Calculated properties

DFT (PBEsol) gives PuMg2 (space group Fd-3m) (remark: without LO-TO splitting) a highest phonon wavenumber at q = 0 (without LO–TO splitting) of 352 1/cm. r2SCAN meta-GGA gives Co2Pt2PdNi (space group P4mm) (-1.5% biaxial strain in the (001) plane) a near-Fermi-level density of states (DOS, window half-width ≈ 0.2 eV) of 0.874 states/eV per atom, a spin polarization around the Fermi energy of -66.16 % and a largest local magnetic moment (spin contribution) of 2.195 Bohr magnetons. revM06 gives trigonal LaGeTe3 (space group P-31m) a calculated E_g of 2.7 eV. DFT-LDA gives tetragonal PdIn5 (space group P4/mmm) ([110] axis strained uniaxially by +1.5%) an average volume per atom of 24 Å³/atom. WC predicts that monoclinic FePTe (space group P2_1/c) has an electron effective mass m* of 1.27 m0. SevenNet-0+D3(BJ) (machine-learned potential) predicts that trigonal La2Y3ScS9 (space group P3m1) has a lowest ω_opt(Γ) (< 0 if imaginary) of 45.29 1/cm. r2SCAN meta-GGA predicts that rhombohedral CdMn3Se2Te2 (space group R3m) (at 1 GPa) (remark: not the ground state) has a magnetic moment of 1.9 Bohr magnetons per atom. HSE06 hybrid DFT gives SrHg5P4 (space group P-3m1) (remark: doubtful: it includes the strain energy of another functional's geometry) an enthalpy of formation of 0.0 eV/atom. DFT (PBEsol) gives orthorhombic MnPd5Co6 (space group Cmmm) a crystallographic density D_x of 10.39 g/cm³, a mean NN distance of 2.583 angstrom, a lattice parameter along the a axis of 3.681 angstrom, a unit-cell parameter b of 11.03 angstrom, a unit-cell edge length c of 7.404 angstrom and an average distance from the Pd site to its 12 nearest neighbors of 2.610 angstrom. DFT (PBEsol) gives monoclinic SrCaFeN2 (space group C2/m) ([100] axis strained uniaxially by -0.75%) a magnetic moment of 0.0 Bohr magnetons per atom. r²SCAN+rVV10 predicts that triclinic Cd2NiC10N4O8H14Cl4 (space group P-1) has a largest local magnetic moment (spin contribution) of 1.681 Bohr magnetons. HSE06 hybrid DFT gives Mg2Hg2ZnTe5 (space group I-4m2) a calculated E_g of 1.3 eV. GFN1-xTB (tight binding) gives SnGe2Si2 (space group Imm2) an average volume per atom of 25 Å³/atom. r²SCAN+D3(BJ) gives monoclinic TaW2ReS8 (space group Cm) a distance from sulfur to the closest atom in its first coordination shell of 2.385 angstrom and a longest S bond length in the first coordination shell of 2.439 angstrom. PET-OMat-S (machine-learned potential) predicts that orthorhombic TiAg6Al (space group Pmm2) has a G_VRH of 26.80 GPa, an aggregate Young's modulus Y (VRH) of 73.59 GPa, a polycrystalline Poisson's ratio ν (Hill average) of 0.373, a longitudinal acoustic velocity (polycrystalline average) of 3.896 km s⁻¹, an isotropic aggregate V_S of 1.753 km s⁻¹ and a Debye temperature from elastic constants of 228.1 K. r2SCAN meta-GGA predicts that CeAu4ZnGa (space group P42/mmc) has a calculated E_g of 0.0 eV. HSE06 hybrid DFT gives tetragonal LaOs2Ga2C (space group P4/mmm) (remark: without LO-TO splitting) a highest phonon wavenumber at q = 0 (without LO–TO splitting) of 518 1/cm. r²SCAN+D3(BJ) gives trigonal Ti3SeTe5 (space group P3m1) ([1-100]–[11-20] shear strain: +4.5%) a near-Fermi-level density of states (DOS, window half-width ≈ 0.2 eV) of 0.406 states/eV per atom, an energy difference ΔE with respect to the unstrained lattice of 5.382 meV atom⁻¹ and a σ_shear of 1.529 GPa. r2SCAN meta-GGA predicts that orthorhombic MnIrZn4 (space group Immm) (remark: not the ground state) has a near-Fermi-level density of states (DOS, window half-width ≈ 0.2 eV) of 0.159 states/eV per atom, a spin polarization around the Fermi energy of 45.89 %, a G_VRH of 77.85 GPa, an aggregate Young's modulus Y (VRH) of 198.6 GPa, a largest local magnetic moment (spin contribution) of 4.019 Bohr magnetons and a polycrystalline Poisson's ratio ν (Hill average) of 0.275. HISS gives orthorhombic C14H8Se2 (space group Pbca) (at 4 GPa) a calculated lowest direct band-gap energy E_dir of 3.039 eV and a direction-averaged hole mass m_h (harmonic mean) of 0.918 m0. DFT-LDA predicts that tetragonal Ti2InSi (space group P4/mmm) has a near-Fermi-level density of states (DOS, window half-width ≈ 0.2 eV) of 0.601 states/eV per atom and a Fermi velocity averaged over the Fermi surface of 3.290 10⁵ m/s. PBEsol+D3(BJ) predicts that In6BAs7 (space group R3m) has a calculated E_g of 0.0 eV. SevenNet-l3i5 (machine-learned potential) predicts that BaLa2Hg4 (space group Immm) has a B_0 of 38 GPa. r²SCAN-L predicts that tetragonal Ag2CuInS4 (space group I-42m) ((001) biaxial strain, ε = +0.8%) (remark: doubtful: the average over energy may be far from the value at the Fermi level itself, and can even change the other way) has a near-Fermi-level density of states (DOS, window half-width ≈ 0.2 eV) of 0.741 states/eV per atom.